formula  space group  case  theory  remark  substitutional energy [eV]
Ti$_3$AlC  R-3m  chlorine dopant on a carbon site, 1-in-7 replacement  DFT-r2SCAN  -  2.78
NbV$_2$  P6$_3$/mmc  hafnium dopant on a vanadium site (6-fold site), 1-in-24 replacement  SCAN+rVV10  doubtful: it includes the strain energy of another functional's geometry  1.02
InGaAsSb  Pmn21  Ge substituting for Ga, 1 in 8  rVV10  doubtful: it includes the strain energy of another functional's geometry  0.91
Ba$_2$ScAsO$_6$  Fm-3m  phosphorus dopant on an arsenic site, 1-in-4 replacement  r2SCAN+rVV10  -  -1.62
MoVSe$_2$Te$_2$  P3m1  scandium dopant on a vanadium site, 1-in-4 replacement  DFT-r2SCAN  doubtful: it includes the strain energy of another functional's geometry  -1.01
SnSSe  F-43m  bromine dopant on a sulfur site, 1-in-16 replacement  DFT-HSE06  doubtful: it includes the strain energy of another functional's geometry  0.00
antifluorite Mg2Ge  Fm-3m  Lu substituting for Mg, 1 in 32  optB86b-vdW  doubtful: it includes the strain energy of another functional's geometry  -0.20
Ba2MgP2  Ibam  S substituting for P, 1 in 12  DFT (LDA)  doubtful: it includes the strain energy of another functional's geometry  -1.32
La4Pt3Ag  Pmm2  Mg substituting for Ag, 1 in 4  r2SCAN+D3(BJ)-ATM  doubtful: it includes the strain energy of another functional's geometry  0.78
BaRh$_2$In$_9$  P6/mmm  palladium dopant on a rhodium site, 1-in-4 replacement  MS-B86bl  doubtful: it includes the strain energy of another functional's geometry  0.29
TiMoSi  Pnma  platinum dopant on a molybdenum site, 1-in-8 replacement  DFT-PBEsol  -  -0.22
Au$_5$Cu  P-62m  silver dopant on a gold site (next to 9 Au and 3 Cu), 1-in-30 replacement  DFT-PBEsol  -  -0.06
TaCo2  Fd-3m  Cr substituting for Co, 1 in 16  DFT-r2SCAN  doubtful  0.42
ScAuGa  P31m  nickel dopant on a gold site (next to 6 Ga and 3 Sc), 1-in-9 replacement  DFT-r2SCAN  -  0.02
Mn$_2$CoAl  F-43m  gallium dopant on a cobalt site, 1-in-8 replacement  DFT-r2SCAN  doubtful: the run may have ended in a false, metastable or unconverged electronic or spin state  0.53
HfZrTiS6  P3m1  P substituting for S (site 1 of 6), 1 in 24  PET-OMat-S+D3(BJ) (machine-learned potential)  -  2.68
K$_2$PbZrSe$_4$  P2/m  arsenic dopant on a selenium site (6-fold site), 1-in-16 replacement  SOGGA  doubtful: it includes the strain energy of another functional's geometry  1.76
Pt$_2$Cu$_4$Al$_9$  R3  lead dopant on a platinum site (site 2 of 2), 1-in-4 replacement  DFT-HSE06  -  6.15
MnPt$_4$Pd$_3$  C2/m  copper dopant on a palladium site (next to 4 Mn and 8 Pt), 1-in-12 replacement  DFT-PBEsol  -  -0.04
Cu$_2$Al$_2$Se$_3$Te  C2  phosphorus dopant on a selenium site (site 2 of 2), 1-in-12 replacement  DFT-r2SCAN  -  1.20
Zr$_2$NbRh  P4/mmm  nickel dopant on a rhodium site, 1-in-8 replacement  DFT-r2SCAN  -  1.07
Li$_2$CdSiO$_4$  Pmn2$_1$  boron dopant on a silicon site, 1-in-4 replacement  SOGGA  -  4.00
Y$_2$GaSnGe  P2$_1$/m  cadmium dopant on a gallium site, 1-in-6 replacement  DFT-HSE06  -  1.12
Hf$_2$Nb$_2$WC$_5$  R3m  germanium dopant on a carbon site (next to 6 Hf), 1-in-20 replacement  r2SCAN+SOC  -  4.23